{"compound": "gas-phase ion-pair formation e⁻ + NMe2Pr → nPr⁻ + NMe2⁺ (rearranged) + e⁻", "system": "parent molecule: N,N-dimethylpropylamine", "method": "B2GP-PLYP-D3(BJ)//ωB97X-D3(BJ)", "remark": "not checked against measurements", "thermochemical threshold at 0 K [eV]": 9.07}